Simulation summary

ordered Sn0.5Ge2.5N4 in R-3m | r2SCAN meta-GGA | me* 0.19 m0